Calculated properties

Compound & Space group & Functional & Result \\
\hline
YCo9Si2 & I41/amd & DFT-r2SCAN & formation enthalpy -0.2 eV/atom \\
La3FeO6 & Cmc21 & Boltzmann equation in r2SCAN & relative coherence contribution to the lattice thermal conductivity at 300 K (BTE, r2SCAN) 11.88 %; average frequency-normalised phonon broadening at 300 K at the r2SCAN level 2.6 % \\
Sc3Co2Ge3 & Cmcm & r2SCAN+rVV10 & hyperbolic bandwidth 0.00 eV; metric chroma (C*) 4; color coordinate L* 73; redness (a*) 4; colour coordinate b* 2; smallest eigenvalue of the plasma frequency tensor 1.10 eV \\
MnFe4Ga & P-3m1 & DFT-r2SCAN & mean atomic volume 12 Å³/atom \\